thermal-mode ALD of CoSi$_2$, step 1 Co$_2$(CO)$_8$, step 2 SiHCl$_3$, step 3 H$_2$, on the Si-terminated CoSi$_2$(111) growth surface, doses: 10 Pa for 2 s then 100 Pa for 10 s then 100 Pa for 10 s, with 5 s purges
functional: a mean-field microkinetic model on rev-vdW-DF2 (worse than guessing on published processes)
remark: this model missed its lab check; growth from the precursor alone may be false; the model has no sink for the precursor's carbon, so any that stays limits growth; self-limited growth, off the film's composition
net Co gain per ALD cycle at a substrate temperature of 300 °C: 3.1 atoms/nm²
net Si gain per ALD cycle at a substrate temperature of 300 °C: 3.0 atoms/nm²

thermal ALD of Co on Co(0001) from Co(CO)3(NO), then N2O, doses: 10 Pa for 2 s then 100 Pa for 10 s, with 5 s purges
functional: a mean-field microkinetic model on optB88-vdW//rev-vdW-DF2 (worse than guessing on published processes)
remark: this model missed its lab check; the model has no sink for the precursor's carbon, so any that stays limits growth; no growth of Co, with solid CoN (which is unstable to its elements at 300 °C, and so stands for an impure film) favoured; that may be false, as this functional puts deposition too far uphill
net Co gain per ALD cycle at a substrate temperature of 100 °C: 0.14 atoms/nm²